Simulation summary

Formula  Space group  Case  Method  Bader charge on Sb at the site closest to the fault plane [e]  Nearest-neighbor distance of Sb on the site nearest the fault plane [Å]  Antimony Bader net charge away from the fault (bulk-like site) [e]  Distance between Sb and its closest neighboring atom, far from the fault [Å]  V_rel (far from the fault) [Å^3]
gallium nitride  P6₃mc  substitutional Sb solute on the Ga site at the (0001) growth fault (I1), charge state 0  r2SCAN  1.55  2.101  1.59  2.131  11.7